InTi3N2 (P6_3/mmc, hexagonal); phonons alone in r2SCAN, at 300 K; r2SCAN electron mean free path at 300 K, including any spin-orbit correction 2.7 nm; phonon-limited electrical resistivity at 300 K (r2SCAN, including any spin-orbit correction) 76.73 μΩ·cm
Sc5GeTe5 (C2/m, monoclinic); r2SCAN+rVV10, from the optical spectrum; plasma frequency of the Drude term 2.56 eV
Ir2BrCl5 (Cm, monoclinic); time-dependent r2SCAN; main peak position of the TDDFT energy-loss function 23.4 eV
Tl2P2S6 (Immm, orthorhombic); derived from AMSET without the carriers' screening of phonons (r2SCAN's bands fitted to HSE06's, with spin-orbit coupling), and from the phonons' Boltzmann equation (r2SCAN+rVV10); p-type zT_max at 600 K with κ_lat extrapolated from 300 K 0.65
BaZn2O3 (Immm, orthorhombic); Boltzmann equation in the hybrid HSE06; wave-like tunneling fraction of κL at 300 K from the Boltzmann transport equation with HSE06 11.00 %; ratio of κL along the most conductive direction to that along the least conductive at 300 K (Boltzmann transport, HSE06) 1.10; lowest principal lattice thermal conductivity κ_lat at T = 300 K with the HSE06 hybrid functional 3.70 W/mK; average phonon broadening relative to mode frequency at 300 K from the BTE with the HSE06 hybrid functional 5.10 %; direction-averaged lattice thermal conductivity κ_lat at 300 K from the HSE06 phonon BTE 3.85 W/mK
NASICON-type NaTi2(AsO4)3; DFT-HSE06; computed smallest direct band-gap energy Eg,dir 4.41 eV; calculated density 3.52 g/cm3; ΔE vs. competing phases -24 meV atom⁻¹
Hf2InN (P6_3/mmc, hexagonal); DFT-r2SCAN; computed bandgap energy 0.00 eV
chalcopyrite MgSnP2; Boltzmann equation in r2SCAN+rVV10; proportion of κL due to wave-like phonon tunnelling at 300 K (Boltzmann equation, r2SCAN) 0.71 %; r2SCAN Boltzmann-transport lattice thermal conductivity anisotropy (highest/lowest direction) at 300 K 1.14; lattice thermal conductivity along the least conductive direction at 300 K (BTE, r2SCAN) 17.92 W/mK; mean phonon Γ/ω at 300 K (r2SCAN BTE) 0.75 %; BTE-calculated mean phonon thermal conductivity κph at 300 K using the r²SCAN functional 18.73 W/mK
Ca5In2As6 (Pbam, orthorhombic); Boltzmann equation in r2SCAN+rVV10; proportion of κL due to wave-like phonon tunnelling at 300 K (Boltzmann equation, r2SCAN) 10.34 %; r2SCAN Boltzmann-transport lattice thermal conductivity anisotropy (highest/lowest direction) at 300 K 1.87; lattice thermal conductivity along the least conductive direction at 300 K (BTE, r2SCAN) 1.66 W/mK; mean phonon Γ/ω at 300 K (r2SCAN BTE) 1.70 %; isotropically averaged lattice contribution to the thermal conductivity at 300 K (vdW-corrected r2SCAN) 2.17 W/mK
Mg3Nb6O11 (P-3m1, trigonal); DD-RSH-CAM with spin-orbit coupling; computed Eg^dir − Eg (DD-RSH-CAM) 0.50 eV
Pd5Se2 (C2/c, monoclinic); DFT-r2SCAN; calculated density 9.97 g/cm3; ΔE vs. competing phases 38 meV atom⁻¹; cohesive energy (E_coh) 3.85 eV per atom; Fermi-level density of states 0.52 per eV per atom
Ti2Sn3 (P4/m, tetragonal); DFT-PBEsol; mean atomic volume 20.1 Å³/atom
MgCdZn2O4 (Pc, monoclinic), temperature: 900, bands: hse06, carriers: electrons, doping: 19; AMSET without the carriers' screening of phonons (r2SCAN's bands fitted to HSE06's, with spin-orbit coupling); AMSET-calculated electron mobility μe at 900 K 21 cm2/V·s; AMSET-calculated n-type mobility at 900 K along the axis with the second-highest mobility 21 cm2/V·s; fraction of electron scattering due to polar phonons in the pure crystal at 900 K 92 %; intrinsic electron–polar-phonon scattering rate at 900 K 255.0 per ps; μn from AMSET at 900 K and 10¹⁹ electrons/cm³ 18 cm2/V·s; electrical conductivity at an electron concentration of 10¹⁹ cm⁻³ and 900 K (AMSET) 29 S/cm
RbCuO2 (Cmcm, orthorhombic); r2SCANh; computed bandgap energy 2.45 eV
Hf6Fe16Si7 (Fm-3m, cubic); DFT-r2SCAN; net spin moment 0.00 μB per atom
SrCa3O4 (Pm-3m); Boltzmann equation in r2SCAN; proportion of κL due to wave-like phonon tunnelling at 300 K (Boltzmann equation, r2SCAN) 3.28 %; r2SCAN Boltzmann-transport lattice thermal conductivity anisotropy (highest/lowest direction) at 300 K 1.00; lowest directional κL at 300 K (r2SCAN) 11.0 W/mK; mean phonon Γ/ω at 300 K (r2SCAN BTE) 2.91 %; BTE-calculated mean phonon thermal conductivity κph at 300 K using the r²SCAN functional 10.97 W/mK